cubic AlF3, Mg atom occupying an Al lattice site (MgAl), substitution level 1/8 by PBE -> substitution energy 4.2 eV
ordered Sn0.5Ge0.5Te (R3m, #160), Sb atom occupying a Ge lattice site (SbGe) (site 1 of 2), substitution level 1/8 by PBEsol -> substitution energy 0.5 eV
PbCdTe2 (R-3m, #166), Fe atom occupying a Pb lattice site (FePb), substitution level 1/7 by r2SCAN (remark: doubtful: it includes the strain energy of another functional's geometry) -> substitution energy 2.0 eV
ordered Ga1.5Al0.5O3 (R3, #146), Si atom occupying a Ga lattice site (SiGa) (site 2 of 3), substitution level 1/12 by PBEsol -> substitution energy 0.1 eV
CoNiSi4 (Pmmn, #59), Ga atom occupying a Si lattice site (GaSi) (10-fold site), substitution level 1/16 by PBEsol -> substitution energy 0.5 eV
Co2ZrSi2 (I4/mmm, #139), Ni atom occupying a Co lattice site (NiCo), substitution level 1/10 by PBE (remark: doubtful: it includes the strain energy of another functional's geometry) -> substitution energy 0.0 eV
wurtzite BP, Ge atom occupying a P lattice site (GeP), substitution level 1/18 by PET-OMat-S+D3(BJ) (machine-learned potential) -> substitution energy 2.1 eV
MnFe2Al (I4/mmm), Cu substituting for Mn, 1 in 8 by PBEsol -> substitution energy 1.4 eV